Calculated properties

KIO in Cmcm was studied in r²SCAN+rVV10, where its ΔEf equals -1.08 eV per atom.

Within DFT (r2SCAN), triclinic KCuP2S6 in P1 is found to have a ΔEf of -0.55 eV per atom.

ZnMnO(PO4) in C2/c was studied in r²SCAN+U, where its ΔEf equals -2.19 eV per atom.

Within DFT (r2SCAN), orthorhombic NiIr4 in Immm is found to have a ΔEf of 0.01 eV per atom.

ThRhAsN in P4/nmm was studied in DFT (r2SCAN), where its ΔEf equals -1.42 eV per atom.

triclinic Pr4MgMn3O12 in P-1 was studied in DFT (r2SCAN), where its ΔEf equals -3.03 eV per atom.

Within DFT (PBE), hexagonal Tb2TiB6 in P6/mmm is found to have a ΔEf of -0.68 eV per atom.

monoclinic rubidium tin trichloride (RbSnCl3) in P21/c was studied in r²SCAN+rVV10, where its ΔEf equals -1.69 eV per atom.

LiMn2O2(AsO4) in P-1 was studied in r²SCAN+U, where its ΔEf equals -1.90 eV per atom.

Within DFT (r2SCAN), Ruddlesden–Popper Sr3V2O7 in I4/mmm is found to have a ΔEf of -3.04 eV per atom.

Sr3NiH2O3 in P4/mmm was studied in DFT (r2SCAN), where its ΔEf equals -1.99 eV per atom.

LuBi(BO3)2 in Pc was studied in DFT (PBEsol), where its ΔEf equals -2.50 eV per atom.

cubic MgNiCuIn in F-43m was studied in DFT (r2SCAN), where its ΔEf equals -0.14 eV per atom.

KCuAlF6 in P4mm was studied in DFT (r2SCAN), where its ΔEf equals -3.01 eV per atom.

orthorhombic Cs2CuTaS4 in Fddd was studied in HSEsol, where its ΔEf equals -1.26 eV per atom.

Within DFT (r2SCAN), hexagonal Ti3Ru3SiSb2 in P-62m is found to have a ΔEf of -0.58 eV per atom.